Simulation summary

r2SCAN+rVV10 predicts that BaHg2ZnTe4 (barium mercury zinc telluride) in I-42m has a heat of formation of -0.7 eV per atom.